Calculated properties

CdTe (F-43m) with Li on 3.12% of the Cd sites (4.5×10²⁰ cm⁻³), periodic array of neutral dopants, at the undoped r2SCAN+rVV10 lattice, no spin-orbit coupling | LAK on r²SCAN geometries (remark: the same calculation in HSE06 missed its lab check) | rise of the absorption edge (undoped host with as many holes in rigid bands) 0.250 eV | optical effective mass (undoped host with as many holes in rigid bands) 0.619 m_e | unscreened plasma energy (undoped host with as many holes in rigid bands) 1.00 eV
Fd-3m germanium host with beryllium impurities at 3.12% occupancy of the Ge site (1.4×10²¹ cm⁻³), neutral dopants in a periodic supercell, undoped r2SCAN lattice parameters, without SOC, CBM taken at L | r²SCAN (remark: the same calculation in HSE06 missed its lab check) | rise of the absorption edge 1.367 eV | optical effective mass of the holes 0.361 m_e | unscreened plasma energy 3.23 eV
Cd-doped InSb (F-43m, 4.5×10²⁰ cm⁻³, 3.12% of In sites substituted), periodically repeated neutral impurity, at the pure host's r2SCAN+rVV10 lattice constants, SOC not included | TASK on r²SCAN geometries (remark: the same calculation in HSE06 missed its lab check) | rise of the absorption edge 0.408 eV | optical effective mass of the holes 0.365 m_e | unscreened plasma energy 1.30 eV
GaAs (F-43m) with Ca on 1.56% of the Ga sites (3.4×10²⁰ cm⁻³), periodic array of neutral dopants, at the undoped r2SCAN lattice, no spin-orbit coupling | r²SCAN (remark: the same calculation in HSE06 missed its lab check) | rise of the absorption edge (undoped host with as many holes in rigid bands) 0.284 eV | optical effective mass (undoped host with as many holes in rigid bands) 0.396 m_e | unscreened plasma energy (undoped host with as many holes in rigid bands) 1.09 eV
silicon-doped GaAlAs2 (P-4m2) with [Si_Al] = 1.4×10²¹ cm⁻³ (12.5% of that sublattice), atomically ordered alloy, neutral dopants on a regular lattice, r2SCAN cell of the dopant-free crystal, SOC off | HSE06 on r²SCAN geometries (remark: this method missed its lab check) | rise of the absorption edge (undoped host with as many electrons in rigid bands) 0.486 eV | optical effective mass (undoped host with as many electrons in rigid bands) 0.356 m_e | unscreened plasma energy (undoped host with as many electrons in rigid bands) 2.30 eV
Si-doped GaSb (F-43m, 2.7×10²⁰ cm⁻³, 1.56% of Sb sites substituted), periodically repeated neutral impurity, at the pure host's r2SCAN+rVV10 lattice constants, SOC not included | TASK on r²SCAN geometries (remark: the same calculation in HSE06 missed its lab check) | rise of the absorption edge 0.312 eV | optical effective mass of the holes 0.295 m_e | unscreened plasma energy 1.13 eV
Na-doped ZnTe (F-43m, 2.8×10²⁰ cm⁻³, 1.56% of Zn sites substituted), periodically repeated neutral impurity, at the pure host's r2SCAN+rVV10 lattice constants, SOC not included | r²SCAN (remark: the same calculation in HSE06 missed its lab check) | rise of the absorption edge 0.173 eV | optical effective mass of the holes 0.567 m_e | unscreened plasma energy 0.822 eV
InGaZnO4 (R3m) with Ta on 6.25% of the Zn sites (7.7×10²⁰ cm⁻³), crystal with Ga and Zn in separate layers, periodic array of neutral dopants, at the undoped r2SCAN lattice, site symmetry m, no spin-orbit coupling | LAK on r²SCAN geometries (remark: the same calculation in HSE06 missed its lab check) | rise of the absorption edge (undoped host with as many electrons in rigid bands) 1.711 eV | optical effective mass (undoped host with as many electrons in rigid bands) 0.598 m_e | unscreened plasma energy (undoped host with as many electrons in rigid bands) 2.30 eV